Computed values

Q: What does LDA give for GaIn4P5 (I-4, #82) (under uniaxial strain of -3% in the [100] direction)?
A: The E(ε) − E(0) is 4.973 meV atom⁻¹ and the axial stress under uniaxial loading (tensile positive) is -2.168 GPa.